Computed values

Within AM05, CsMgAuS$_2$ (Cmme) (remark: doubtful) is found to have a harmonic average of the effective mass of holes over crystal directions of 0.491 mₑ. Within r2SCAN+D3(BJ), In$_2$Ga$_2$AlAs$_3$P$_2$ (Cm) is found to have a harmonic average of the effective mass of holes over crystal directions of 0.182 mₑ and a mixing enthalpy with respect to Imm2 In$_2$Ga$_2$AlP$_5$ and Imm2 In$_2$Ga$_2$AlAs$_5$ of 6.421 meV/atom. CsScTe$_2$ (P6$_3$/mmc) was studied in r2SCAN, where its harmonic average of the effective mass of holes over crystal directions equals 0.383 mₑ. Within rVV10, Bi$_3$SbO$_4$F$_4$ (Cm) (remark: doubtful) is found to have a harmonic average of the effective mass of holes over crystal directions of 6.952 mₑ. Within PBEsol, Pb$_3$ZnS$_3$Te (Pm) is found to have a harmonic average of the effective mass of holes over crystal directions of 0.763 mₑ. RbNaTeBr$_6$ (P312) was studied in LDA (remark: doubtful: it relaxed to a cell whose proportions differ from the given one's by over 8%), where its harmonic average of the effective mass of holes over crystal directions equals 3.050 mₑ. Mg5STe4 (I-4) was studied in r2SCAN+rVV10, where its harmonic average of the effective mass of holes over crystal directions equals 0.632 mₑ. Ba4Sr2ZrO8 (I4/mmm) was studied in SOGGA (remark: doubtful), where its harmonic average of the effective mass of holes over crystal directions equals 0.934 mₑ. Within r2SCAN, Ge$_3$S$_5$Se (Cm) is found to have a harmonic average of the effective mass of holes over crystal directions of 0.491 mₑ. BaSrAuSb (F-43m) was studied in WC, where its harmonic average of the effective mass of holes over crystal directions equals 0.261 mₑ. Within r2SCAN+rVV10, Cd$_2$TiO$_4$ (C2/m) (remark: doubtful) is found to have a harmonic average of the effective mass of holes over crystal directions of 1.139 mₑ. HfPtSi (F-43m) was studied in PBEsol, where its harmonic average of the effective mass of holes over crystal directions equals 0.437 mₑ, its Voigt–Reuss–Hill shear modulus equals 71.42 GPa, its VRH-averaged elastic modulus E equals 188.9 GPa, its elastic modulus C$_{11}$ equals 248.5 GPa and its elastic modulus C$_{12}$ equals 141.5 GPa. Within TASK, Cs$_2$GeCl$_2$I$_2$ (I4/mmm) is found to have a harmonic average of the effective mass of holes over crystal directions of 0.386 mₑ. Ca$_4$As$_2$HI (R-3m) was studied in PBEsol+D3, where its harmonic average of the effective mass of holes over crystal directions equals 0.471 mₑ, its Voigt–Reuss–Hill shear modulus equals 18.60 GPa, its VRH-averaged elastic modulus E equals 47.41 GPa, its elastic modulus C$_{11}$ equals 69.88 GPa and its elastic modulus C$_{12}$ equals 28.68 GPa. Ga2MoWO8F2 (P-4m2) was studied in PBEsol, where its harmonic average of the effective mass of holes over crystal directions equals 2.278 mₑ, its Voigt–Reuss–Hill shear modulus equals 46.95 GPa, its VRH-averaged elastic modulus E equals 122.0 GPa, its highest Gamma-point phonon wavenumber of the calculated cell equals 1005 cm-1, its isotropic Poisson ratio (VRH) equals 0.299 and its polycrystalline P-wave velocity equals 5.572 km s⁻¹. Ba$_4$RhAsBr$_2$ (P2/m) was studied in r2SCAN (remark: doubtful), where its harmonic average of the effective mass of holes over crystal directions equals 1.405 mₑ.